Within r²SCAN, a titanium substitutional on yttrium in YNbO4 (P2/c) (1 out of 4) is found to have a unit cell dimension a of 5.049 Å, a b of 5.524 Å, a c of 5.215 Å, an average distance from the impurity site to the 8 nearest atoms of 2.342 Å and a relative variation of the volume per atom of -1.248 %.

Zn2STe(11-20) surface (R3m) (4.0 Å thick layer) was studied in HSE06@PBE, where its computed lowest direct bandgap equals 3.603 eV.